| Crystal | Space group | Case | Functional | Result |
|---|---|---|---|---|
| Al4 Co1 Ge2 Y2 | - | (001) slab, thickness t ≈ 10 Å (ordered-cell indices), Sc substitution at the outermost Y sites | PBEsol+DMFT | largest long-lived d-shell local moment in the paramagnetic state 0.060 μB; max. d-shell μ$_{inst}$ 1.305 μB; mass enhancement factor 1.035 |
| orthorhombic Al2 As1 In1 Sb2 | Imm2 | (010) surface plane, film thickness 6.5 Å | HSE06+BSE | electron–hole binding energy of the lowest direct excitonic state 0.531 eV |